DFT results

C4H32Ca3O26P2 [P-1] by r²SCAN+rVV10 -> electron effective mass at 15° from [11−1] 3.1 m0, conduction-band effective mass at 19° from the c axis 4.0 m0, electron effective mass at 20° from [1−10] 21 m0